Calculated properties

compound & case & functional & remark & core-level Ga 2p binding-energy shift (relative to its element's mean in the defect-free film) [eV] \\
\hline
amorphous InGaZnO4 of low density (4.75 g/cm³) & Ga atom (with a share of the trapped electrons; neighbours O at 1.87, 1.89 and 1.94 Å; nearest metal Ga at 2.42 Å; 3.14 Å from the defect) at interstitial H (charge -1; as a hydroxyl; nearest metals Ga at 2.4 Å, Zn at 2.6 Å, In at 2.6 Å, Ga at 3.0 Å and Ga at 3.1 Å) & HSE06 ΔSCF on r2SCAN geometries & not checked against measurements; a learned potential made the glass; metals trap two of the electrons, and in HSE06 such forms are almost never as stable as charge +1; includes a lasting rearrangement of the glass; without the cell's charged background, about 0.2 eV higher per unit of positive charge & -0.61 \\